Computed values

DFT-HSE06 gives Hg substituting for Al in ZrAuAl2 in P4/mmm (1 in 16) (remark: doubtful: it includes the strain energy of another functional's geometry) a substitution energy of 1.0 eV.
DFT-r2SCAN predicts that a Ge dopant on an In site (site 4 of 4) in In6NP5 in Pmm2, #25 (1 in 12) has a lattice constant a of 4.051 Å, a lattice constant b of 12.27 Å, a lattice constant c of 5.675 Å, a mean distance from the doped site to its 4 nearest neighbours of 2.371 Å and a change in volume per atom of -1.198 %.
r2SCAN+rVV10 gives a neutral Sb antisite on the S site (next to 1 H) in HSbS2 in P-1, #2 (32-atom cell) (remark: doubtful) a net spin moment of the cell of 0.333 μB and a largest spin moment on one atom of 0.074 μB.
r2SCAN-L predicts that a S dopant on a B site in Mg2B in C2/m, #12 (1 in 18) has a density of states within about 0.4 eV of the Fermi level of 0.296 states/eV per atom.
DFT-PBEsol gives the (100) surface of SrAuZn2Sn in I4mm (8.9 Å film) (remark: doubtful) a density of states within about 0.2 eV of the Fermi level of 0.358 states/eV per atom.
DFT-PBEsol predicts that a neutral In vacancy (site 8 of 8) in a sheet of In4Se3S (32-atom cell, from the pure elements) (remark: doubtful: the cells may differ in a second way, such as a distortion that only some of them made, so their differences needn't come from the stated change) has a formation energy of 2.4 eV.
DFT-PBEsol predicts that SnAuPd4(010) in C2/m, #12 (7.9 Å film) has a work function of 4.9 eV.
DFT-r2SCAN gives a neutral Ag vacancy in Co2AgCu in I4/mmm (36-atom cell) a mean outward shift of the defect site's first shell of neighbours of -0.105 Å and a largest shift of a host atom of 0.281 Å.
DFT-r2SCAN gives TiWO4(100) in P2_12_12, #18 (9.3 Å film) an ionization energy of 5.5 eV.
MS0 gives Al2PtCa in R3m, #160 (remark: doubtful: it includes the strain energy of another functional's geometry) a formation energy of -0.8 eV/atom.
DFT-HSE06 gives a Ge dopant on an In site (next to 2 N) in In4N3As in Pmm2, #25 (1 in 16) (remark: doubtful: it includes the strain energy of another functional's geometry) a substitution energy of 0.4 eV.
vdW-DF-cx predicts that a neutral Li interstitial in KLaTi2O6 in P4/mmm (40-atom cell) has a computed widest gap near the Fermi level of 1.978 eV and a computed gap between filled and empty levels of 0.000 eV.